Computed values

[r²SCAN+rVV10] BaGdCl5 in C2/c: free path beyond which half of the heat is carried at 300 K by the Boltzmann equation in r2SCAN = 6.2 nm, share of the heat-carrying phonons' scattering that is by four-phonon collisions at 300 K by the Boltzmann equation in r2SCAN = 17.8 %
[r2SCAN] vanadium(IV) oxide(B) in #12: free path beyond which half of the heat is carried at 300 K by the Boltzmann equation in r2SCAN = 38.3 nm, share of the heat-carrying phonons' scattering that is by four-phonon collisions at 300 K by the Boltzmann equation in r2SCAN = 8.3 %
[r2SCAN] BaLiSbS3 in #55: free path beyond which half of the heat is carried at 300 K by the Boltzmann equation in r2SCAN = 26.4 nm, share of the heat-carrying phonons' scattering that is by four-phonon collisions at 300 K by the Boltzmann equation in r2SCAN = 6.3 %
[r2SCAN] MnSe in P63mc: free path beyond which half of the heat is carried at 300 K by the Boltzmann equation in r2SCAN = 94.2 nm, share of the heat-carrying phonons' scattering that is by four-phonon collisions at 300 K by the Boltzmann equation in r2SCAN = 28.9 %
[r²SCAN+rVV10] In5As3Se3 in #25: free path beyond which half of the heat is carried at 300 K by the Boltzmann equation in r2SCAN = 31.5 nm, mean lattice thermal conductivity with one isotope of each element at 300 K by the Boltzmann equation in r2SCAN = 3.18 W/(m K), share of the heat-carrying phonons' scattering that is by four-phonon collisions at 300 K by the Boltzmann equation in r2SCAN = 32.6 %
[r2SCAN] FeLa3O6 in #36: free path beyond which half of the heat is carried at 300 K by the Boltzmann equation in r2SCAN = 45.7 nm, share of the heat-carrying phonons' scattering that is by four-phonon collisions at 300 K by the Boltzmann equation in r2SCAN = 6.6 %, share of the lattice thermal conductivity in r2SCAN at 300 K that is left in grains of 50 nm = 58.4 %
[r2SCAN] W4SrO12 in #229: free path beyond which half of the heat is carried at 300 K by the Boltzmann equation in r2SCAN = 34.7 nm, share of the heat-carrying phonons' scattering that is by four-phonon collisions at 300 K by the Boltzmann equation in r2SCAN = 8.3 %
[r²SCAN+rVV10] In4CdSb4Se in #160: free path beyond which half of the heat is carried at 300 K by the Boltzmann equation in r2SCAN = 156.4 nm, share of the heat-carrying phonons' scattering that is by four-phonon collisions at 300 K by the Boltzmann equation in r2SCAN = 24.0 %
[r²SCAN+rVV10] Bi10Te3 in #166: free path beyond which half of the heat is carried at 300 K by the Boltzmann equation in r2SCAN = 17.5 nm, share of the heat-carrying phonons' scattering that is by four-phonon collisions at 300 K by the Boltzmann equation in r2SCAN = 26.0 %, rise in the lattice thermal conductivity in r2SCAN with dispersion forces at 300 K with one isotope of each element = 0.2 %
[r2SCAN] Ga2SbP in R3m: free path beyond which half of the heat is carried at 300 K by the Boltzmann equation in r2SCAN = 204.1 nm, share of the heat-carrying phonons' scattering that is by four-phonon collisions at 300 K by the Boltzmann equation in r2SCAN = 11.4 %, rise in the lattice thermal conductivity in r2SCAN at 300 K with one isotope of each element = 2.82 %
[r2SCAN] IrFeSrO6 in #149: free path beyond which half of the heat is carried at 300 K by the Boltzmann equation in r2SCAN = 25.1 nm, share of the heat-carrying phonons' scattering that is by four-phonon collisions at 300 K by the Boltzmann equation in r2SCAN = 6.0 %
[r2SCAN] NpNd6O12 in #148: free path beyond which half of the heat is carried at 300 K by the Boltzmann equation in r2SCAN = 47.9 nm, share of the heat-carrying phonons' scattering that is by four-phonon collisions at 300 K by the Boltzmann equation in r2SCAN = 6.0 %
[r2SCAN] In3Ba3N5 in #15: free path beyond which half of the heat is carried at 300 K by the Boltzmann equation in r2SCAN = 7.1 nm, share of the heat-carrying phonons' scattering that is by four-phonon collisions at 300 K by the Boltzmann equation in r2SCAN = 13.8 %
[r²SCAN+rVV10] Ca2O2Cl2 in #12: free path beyond which half of the heat is carried at 300 K by the Boltzmann equation in r2SCAN = 20.0 nm, share of the heat-carrying phonons' scattering that is by four-phonon collisions at 300 K by the Boltzmann equation in r2SCAN = 7.4 %
[r²SCAN+rVV10] 1T-platinum ditelluride: free path beyond which half of the heat is carried at 300 K by the Boltzmann equation in r2SCAN = 46.1 nm, share of the heat-carrying phonons' scattering that is by four-phonon collisions at 300 K by the Boltzmann equation in r2SCAN = 8.1 %
[r2SCAN] SnFeAg2Se4 in #121: free path beyond which half of the heat is carried at 300 K by the Boltzmann equation in r2SCAN = 35.2 nm, share of the heat-carrying phonons' scattering that is by four-phonon collisions at 300 K by the Boltzmann equation in r2SCAN = 30.4 %